Calculated properties

DD-PBE0 on HSE06 geometries gives Ti on Hf's site next to interstitial H in HfO2 in Pca21 (charge 0, spin 1/2, about C1 symmetry, nucleus: Ti with 7 O at 2.08 to 2.34 Å and 1 H at 2.30 Å, part of the defect and with the most spin) (remark: transition-metal guests' couplings missed their lab check; the electron may be partly the host's own; the orbital term is left out, and may be large) a ⁴⁷Ti anisotropic hyperfine coupling b (A∥ = a + 2b) of 17.3 MHz.

DD-RSH-CAM predicts that substitutional Ir in Si-I (remark: unreliable, as a larger cell changes the relaxation energy greatly) has a reorganization energy for hole capture by the q = 0 defect of 0.21 eV.

r²SCAN+rVV10//rev-vdW-DF2 predicts that the elementary step *H2O → *OH + *H on Ru(0001) in the presence of 1.9 adsorbed MeCp per nm² (1.59 nm² cell) (remark: not checked against measurements) has a reaction energy E_rxn, non-interacting separate adsorbates of -0.75 eV.

HSE06 ΔSCF on r²SCAN+rVV10 geometries predicts that a C atom (in C12H28HfO4; bonded to H, O and 2 C; one of 4 alike) of reacted Hf(OiPr)4 (split into C9H21HfO3 (on O) and C3H7O (on Si)) on amorphous SiO2 bearing 4.1 silicon-bound CH3 groups per square nanometer (coverage 0.34 per nm²) (remark: not checked against measurements; one small patch, and a learned potential made the glass; other products may be lower) has a core-level C 1s binding-energy shift (relative to C bonded to H, O and 2 C in gaseous Hf(OiPr)4) of -0.40 eV.

r²SCAN+rVV10//rev-vdW-DF2 gives N2H4 adsorbed on the Ir(111) surface precovered with 7.8 × 10^14 Cl atoms/cm² (1.03 nm² cell) (remark: the same calculation in rev-vdW-DF2 missed its lab check on clean surfaces; the layer rearranges into a higher form than its reference, and a lower one may exist; the search may have missed a lower arrangement of the layer) an adsorbate binding energy (negative = attractive) of -2.51 eV and an adsorption energy relative to that on the clean surface (positive = destabilized) of -0.52 eV.

r²SCAN+rVV10//rev-vdW-DF2 predicts that the reaction 7/3 Ti(C6H6)2(g) + 7 SiH2Cl2(g) → TiSi2(s) + 4/3 TiCl3(g) + 7/3 C6H6(g) + 5 SiCl2(g) + 7 C2H2(g) + 7 H2(g) (remark: this method missed its lab check, putting depositions too far uphill) has a reaction energy without zero-point or thermal corrections of 23.92 eV, a free energy change of the reaction at 200 °C, 1 bar of each gas of 13.08 eV, a free energy change of the reaction at 300 °C, 1 bar of each gas of 11.05 eV and a free energy change of the reaction at 400 °C, 1 bar of each gas of 9.02 eV.

r²SCAN with semicore states predicts that an O atom (bonded to 2 Ga and 1 Zn at 1.81 to 2.03 Å) in amorphous GaZnO_x (Ga/Zn = 1/1) (defect-free, quenched sample 5) (remark: such values missed their lab check; a learned potential made the glass) has an oxygen-17 quadrupolar coupling C_Q of 5.24 MHz.

r2SCAN meta-GGA predicts that an O atom (bonded to 2 In and 1 Ga; 2.95 Å from the defect) at an O vacancy holding two H (charge +2; as one H on metal and a hydroxyl; the missing O was bonded to 1 In and 2 Ga; nearest metals Ga at 1.9 Å, In at 2.1 Å, Ga at 2.5 Å, In at 3.1 Å and Ga at 3.5 Å) in amorphous In-Ga-Zn oxide (In:Ga:Zn = 2:3:1) (remark: such values missed their lab check; a learned potential made the glass) has an oxygen-17 quadrupolar coupling C_Q of 5.32 MHz and an EFG asymmetry parameter η of 0.49.

r2SCAN meta-GGA gives an O atom (bonded to 3 Ga; 3.90 Å from the defect) at interstitial H (charge -1; as a hydroxyl; nearest metals Ga at 2.3 Å, Ga at 2.5 Å, Ga at 2.7 Å, Ga at 2.8 Å and Ga at 3.0 Å) in amorphous Ga2O3 (remark: not checked against measurements; a learned potential made the glass; metals trap two of the electrons; includes a lasting rearrangement of the glass; without the cell's charged background, about 0.2 eV higher per unit of positive charge; with the core hole its sign may differ) an O 1s binding energy shift in the initial-state approximation, relative to the O mean in the pristine film of 0.78 eV and a defect-induced initial-state shift in the O 1s binding energy of the same atom of 0.20 eV.

HSE06 hybrid DFT gives a pair made of a Mg-on-Al substitution and a C-on-Al substitution in sapphire (Al2O3) (charge +2, spin 1, about C1 symmetry, nucleus: O with 2 Al at 1.85 to 1.90 Å and 1 Mg at 1.97 Å, with the most spin) an isotropic ¹⁷O hyperfine constant A_iso of -25.0 MHz, a uniaxial hyperfine constant b of the oxygen-17 nucleus (A∥ = a + 2b) of -61.9 MHz, an oxygen-17 quadrupole coupling constant (QCC) of -13.7 MHz, an EFG asymmetry parameter η of 0.10, a net unpaired spin inside the atomic Voronoi polyhedron of 0.813 electrons and a s-orbital spin population in the atom's PAW sphere of 0.012 electrons.

r²SCAN with half a core hole gives an O atom (neighbours Ga at 1.83 Å (which has 4 O), Ga at 1.83 Å (4 O), Zn at 1.95 Å (4 O)) in amorphous mixed oxide of indium, gallium and zinc in the atomic proportions 1:3:6 (defect-free, quenched sample 5, 1 eV broadening, energy scale calibrated to ZnO's measured peak) (remark: not checked against measurements; a learned potential made the glass) an oxygen K-edge photoabsorption cross section at peak 1 of 2 of 1.47 Mb and an O K-edge XAS intensity at the top of peak 2 of 2 (as a cross section) of 0.50 Mb.

harmonic transition-state theory on RPBE//rev-vdW-DF2 predicts that the reaction Hf(CH3)2(Cp)* → Hf(CH3)2* + (Cp)* on Hf/N-terminated HfN(100) (remark: a much lower path may exist; no saddle, and the path may rise further) has a base-10 logarithm of the forward reaction rate constant in s⁻¹ at 200 °C of -7.4, a base-10 logarithm of the forward reaction rate constant in s⁻¹ at 300 °C of -3.7, a base-10 logarithm of the forward reaction rate constant in s⁻¹ at 400 °C of -1.1 and a common logarithm of the rate constant of the back reaction in s⁻¹ per site, at 300 °C and unit coverages of 1.2.

r2SCAN meta-GGA predicts that the antipolar Pbca phase of HfO2 with Ca and Ta substituted on 6.25% and 12.5% of the cation sites, respectively (stress-free, one quasi-random Hf26Ta4Ca2O64 cell) (remark: not checked against measurements) has a ΔE relative to the polar Pca2_1 phase of -11.9 meV per formula unit.

HSE06//r²SCAN+rVV10 predicts that 4H-SiC(000-1) with one H on each top C atom (0.98 nm² cell) (remark: on the hexagonally stacked one of this polytype's two terraces) has a VBM of the upper half of the slab vs. vacuum of -4.46 eV and a conduction band minimum of the slab's upper half relative to vacuum of -0.96 eV.

LAK on r²SCAN geometries gives a Zn atom (bonded to 4 O at 1.93 to 2.12 Å) in amorphous In-Ga-Zn oxide (In:Ga:Zn = 5:1:6) (defect-free, quenched sample 6) (remark: such values missed their lab check; a learned potential made the glass) a ⁶⁷Zn NMR quadrupolar coupling parameter C_Q of 23.4 MHz.

ωB97M-V/SMD//B3LYP-D4 gives cleavage of the Si–O bond in Si(OH)3-OH by OH⁻ in aqueous solution (4 further explicit waters, etchant at 1 mol/L, associative path) (remark: this method missed its lab check) a gas-phase electronic component of the free-energy barrier at 25 °C of 70.7 kJ mol⁻¹, an implicit-solvent correction to the activation free energy at 25 °C of -16.4 kJ mol⁻¹, a ΔZPE‡ at 25 °C of -5.3 kJ mol⁻¹, a thermal enthalpy contribution to the Gibbs free energy of activation at 25 °C of -0.8 kJ mol⁻¹ and a −TΔ‡S (25 °C) of 1.2 kJ mol⁻¹.

optB88-vdW//rev-vdW-DF2 gives H elimination from cyclo[CH2CH2CH2CHCH2CH2CHCH]* on Rh(100) to give cod* + H* (cod: 1,5-cyclooctadiene) (remark: the same calculation in rev-vdW-DF2 missed its lab check) an E_TS − E_IS, with the adsorbed reactant as initial state of 0.47 eV.

rev-vdW-DF2 predicts that Cu(cyclo[CH2CH2CHCHCH2CHCHCH])(hfac) adsorbed on Al/Cu-terminated θ-CuAl2(101) (hfac: hexafluoroacetylacetonate) (remark: a bond is so stretched that an adsorbate may be little more than its pieces) has a q_ads (Bader) of -2.72 e, a work function change upon adsorption at one adsorbate per 1.88 nm² of -0.08 eV and a highest harmonic wavenumber of the adsorbate of 3092 1/cm.

r²SCAN+rVV10 predicts that the removal of one surface atom as Zr(g) on S-covered ZrN(100) at a coverage of 9.5 S atoms/nm², starting from the clean surface (0.84 nm² cell) (remark: not checked against measurements; a rebuilt layer, which a real surface needn't reach; an upper bound; the slab may be too thin) has a removal energy of the most easily removed site found, with surface species providing any ligands of 11.66 eV.

harmonic transition-state theory on r²SCAN+rVV10//rev-vdW-DF2 gives SiH3N(CH3)2* dissociation to SiH2N(CH3)2* + H* on the Ni/Si termination of NiSi(111), EtCp-precovered at 1.9 nm⁻² (1.54 nm² cell) (remark: the same calculation in rev-vdW-DF2 missed its lab check on clean surfaces' barriers; the saddle has no imaginary mode on a rigid slab; any barrier to entering the layer is left out; the saddle is mainly another motion than the bond's breaking; may be too fast, as any rise to the separated fragments isn't counted) a log10(reaction probability per collision from the gas) at 300 °C, site blocking by the layer ignored of -0.1.

HSE06 hybrid DFT predicts that a pair made of a Mg-on-B substitution and a C-on-N substitution in cubic BN (charge +1, spin 1/2, about C1 symmetry, nucleus: N with 4 B at 1.55 to 1.58 Å, 2.39 Å from the atom with the most spin) (remark: probably depends on the cell's size) has a p contribution to the site's PAW-sphere spin magnetisation of 0.047 electrons.

DFT-LDA gives ZB ZnO containing 4.17% sodium and 4.17% aluminum (cation basis) (stress-free, one quasi-random Zn44Na2Al2O48 cell) (remark: the same calculation in HSE06 missed its lab check) a calculated VBM–CBM gap (counting any defect levels) of 0.56 eV.

r2SCAN meta-GGA predicts that the 14 O atoms (those within 4 Å of the defect) at an O vacancy with one H 3.7 Å away (charge -1; as H on metal; the missing O was bonded to 1 In and 2 Zn; the metals nearest to the vacant site are In at 1.7 Å, Zn at 1.8 Å, Zn at 1.9 Å, Zn at 2.5 Å and Zn at 3.2 Å) in amorphous InGaZnO4 of low density (5.24 g/cm³) (remark: not checked against measurements; a learned potential made the glass; metals trap two of the electrons, and in HSE06 such forms are almost never as stable as charge +1; without the cell's charged background, about 0.2 eV higher per unit of positive charge) has an average initial-state O 1s core-level binding energy shift relative to the same atoms in the defect-free structure of -0.02 eV.

r²SCAN+rVV10 predicts that a zero-bias (short-circuit) capacitor with Pt(110) contacts on both faces of a P42/nmc Hf0.5Zr0.5O2(100) layer (8 cation planes thick, ordered alloy, clamped to the polar phase's lattice, pseudocubic indices, fourfold axis in the plane along the polar phase's long axis, fcc Pt strained to fit the film, abrupt single-domain model, at the narrower of its two interfaces) (remark: not checked against measurements; the electrode is strained by up to 5.7%; an electrode reconstructed; the film reconstructed here) has a number of contacts from film Zr to electrode Pt, normalized by interface area of 12.6 per nm², a smallest interatomic separation between film-side Zr and electrode-side Pt of 2.81 Å and an average Zr(film)–Pt(electrode) contact distance of 3.17 Å.

RPBE//rev-vdW-DF2 gives Ta(cyclo[CCHCHCHCH]) adsorbed on Si-terminated TaSi2(10-12) precovered with 11.8 Si per nm² (1.53 nm² cell) (remark: the same calculation in rev-vdW-DF2 missed its lab check on clean surfaces) a ΔE_f (vs. Ta(s), CH4(g), H2(g)) of 5.43 eV and an adsorption energy relative to that on the clean surface (positive = destabilized) of 0.09 eV.

r²SCAN+rVV10 gives initially clean Au(100) after adsorption of 11.9 Cl atoms per nm² (1.34 nm² cell) (remark: a rebuilt layer, which a real surface needn't reach) an average Bader atomic charge before the modification, for lifted surface Au bonded to 2 of the added Cl of -0.05 e, an average Bader charge after modification on lifted surface Au bonded to 2 added Cl of 0.41 e, a pre-modification mean bond distance of intact back bonds to Au for lifted surface Au coordinated by 2 added Cl of 2.901 Å and a final (post-modification) average length of the surviving Au–Au back bonds of a lifted surface Au that has gained 2 Cl from the added atoms of 3.235 Å.

r2SCAN meta-GGA gives an O atom (bonded to 3 In and 1 Zn; 2.86 Å from the defect) at an O vacancy with one H 3.6 Å away (charge -1; as H on metal; the missing O was bonded to 3 In and 1 Zn; the metals nearest to the vacant site are In at 1.7 Å, In at 2.0 Å, In at 2.3 Å, In at 3.5 Å and In at 3.9 Å) in amorphous In-Ga-Zn oxide (In:Ga:Zn = 10:1:1) (remark: such values missed their lab check; a learned potential made the glass; it may ionize in a larger cell; metals trap two of the electrons, and in HSE06 such forms are almost never as stable as charge +1) an oxygen-17 quadrupolar coupling C_Q of 2.14 MHz and an EFG asymmetry parameter η of 0.89.

r²SCAN+rVV10 predicts that polar orthorhombic (Pca21) Hf0.5Zr0.5O2 with Ba on 3.12% of the cation sites and compensating vacancies on 1.56% of the O sites ((111) film at +1% biaxial strain, one quasi-random Zr16Hf15BaO63 cell, lowest unconstrained path found for polarization reversal in 32 formula units) (remark: not checked against measurements; the saddle is unconfirmed) has a polarization reversal barrier of 40.9 meV per formula unit.

PBEsol ΔSCF on HSE06 geometries predicts that an O atom (bonded to 2 Al at 1.85 to 2.01 Å and 2 In at 2.24 to 2.37 Å; 1.9 Å from the defect's centre; 0.4 Å into the amorphous Al2O3 from the interface) at an O vacancy (charge +2; 0.1 Å into the amorphous Al2O3 from the interface) in a stack of bixbyite In2O3(001) capped with amorphous Al2O3 (remark: atoms' shifts narrowly missed their lab check; one small model of the interface; includes a wider rearrangement of the stack; includes this model's interface dipole) has a core-level O 1s binding-energy shift (relative to the mean line inside the bixbyite In2O3 without the defect) of 1.73 eV, an initial-state part of the O 1s shift (relative to the mean line inside the bixbyite In2O3 without the defect) of 1.27 eV and a final-state (screening) part of the O 1s shift (relative to the mean line inside the bixbyite In2O3 without the defect) of 0.46 eV.

harmonic transition-state theory on rev-vdW-DF2 gives the reaction Sc(MeCp)3* → Sc(cyclo[C(CH2)CHCHCHCH])(MeCp)2* + H* on Al/Sc-terminated Al3Sc(111) precovered with 2.0 (MeCp) per nm² (2.03 nm² cell) (remark: this method missed its lab check on clean surfaces' barriers; the surface itself rearranges; may be too fast, as any rise to the separated fragments isn't counted) a base-10 logarithm of the forward reaction rate constant in s⁻¹ at 200 °C of 4.5, a base-10 logarithm of the forward reaction rate constant in s⁻¹ at 300 °C of 6.0 and a base-10 logarithm of the forward reaction rate constant in s⁻¹ at 400 °C of 7.1.

r2SCAN meta-GGA gives an In atom (bonded to 6 O; 3.62 Å from the defect) (the higher in coupling of 2 such) at an O vacancy (charge 0; the missing O was bonded to 2 In and 1 Ga; nearest metals In at 1.7 Å, In at 1.9 Å, Ga at 2.6 Å, Ga at 3.1 Å and Ga at 3.4 Å) in amorphous In-Ga-Zn oxide (In:Ga:Zn = 3:2:1) (remark: such values missed their lab check, which had only other elements; a learned potential made the glass) a QCC C_Q for In-115 of -208 MHz and an EFG asymmetry parameter η of 0.29.

HSE06 on r²SCAN geometries predicts that a Ga atom (bonded to 5 O; to 4 O without the defect; 2.32 Å from the defect) at interstitial H (charge +1; as a hydroxyl; nearest metals Ga at 2.3 Å, Ga at 2.3 Å, Ga at 2.5 Å, Ga at 3.3 Å and Ga at 3.3 Å) in amorphous GaZnO_x (Ga/Zn = 5/1) (remark: such values missed their lab check; a learned potential made the glass) has a ⁷¹Ga NMR quadrupolar coupling parameter C_Q of 16.2 MHz.